First-principles data

1. orthorhombic CdCs₂HgLi₂Se₄ (C222, no. 21): DFT-LDA calculated band gap 1.13 eV
2. tetragonal Cd₂GeSe₄ (I4̄2m, no. 121), (101) surface plane, film 10.5 angstroms in thickness: DFT (PBEsol) ionization potential 5.78 eV
3. Be3CdZn2Te6 (P3m1), Br substituting for Te (site 2 of 6), 1 in 24: r²SCAN+rVV10 (remark: doubtful: it includes the strain energy of another functional's geometry) substitution energy 1.00 eV
4. hexagonal GaNNb₂ (P6₃/mmc, no. 194), (101̄0) surface plane, film 10.8 angstroms in thickness: DFT (PBEsol) work function 4.07 eV
5. hexagonal Ca₃N (P6₃/mcm, no. 193), neutral interstitial H (Hᵢ), 24-atom simulation cell: HSE06 hybrid DFT density of states within about 0.4 eV of the Fermi level 0.362 states/eV per atom
6. rocksalt zirconium carbide, Pb incorporated on the Zr sublattice (Pb_Zr), 1-in-16 replacement: SCAN+rVV10 density of states within about 0.4 eV of the Fermi level 0.199 states/eV per atom
7. trigonal AlSiY (P31m, no. 157), neutral Y vacancy (V_Y), 54-atom host supercell, chemical potentials taken from the elemental phases: r2SCAN meta-GGA defect formation energy 2.90 eV
8. hexagonal FeN₃Sr₃ (P6₃/m, no. 176): HSEsol largest spin moment on one atom 2.033 μB